First-principles data

(111)-oriented La6In2N surface [Fm-3m], 5.8 Å thick by r2SCAN meta-GGA → E_surf 0.8 J/m^2
Ti2Mo3 [R-3m], (11-20) surface, 11.0 Å film by HSE06 hybrid DFT (remark: doubtful: it includes the strain energy of another functional's geometry) → E_surf 2.6 J/m^2
(100)-oriented LaAg2Zn2 surface [I4/mmm], 6.4 Å thick by r2SCAN+SOC → E_surf 1.0 J/m^2
(100)-oriented Mg7In2Ga2 surface [C2/m], 3.4 Å thick by PET-OMat-S (machine-learned potential) → E_surf 0.7 J/m^2
(001)-oriented Zr2O surface [P4_2/mnm], 8.1 Å thick by HSE12s (remark: doubtful: it includes the strain energy of another functional's geometry) → E_surf 1.9 J/m^2
(001)-oriented YNiAu surface [P2_1/c], 10.3 Å thick by r2SCAN meta-GGA → E_surf 1.5 J/m^2
(100)-oriented MgZn2Se2Te surface [Imm2], 6.2 Å thick by HISS (remark: doubtful: it includes the strain energy of another functional's geometry) → E_surf 0.4 J/m^2
B2 TiRu [Pm-3m], (110) surface, 12.9 Å film by r2SCAN meta-GGA → E_surf 2.8 J/m^2